ordered Ge0.5Sn0.25Si0.25O2 [P1] by PBE → energy of mixing from GeSiO4 and GeSnO4 in the C2 structure -4.038 meV/atom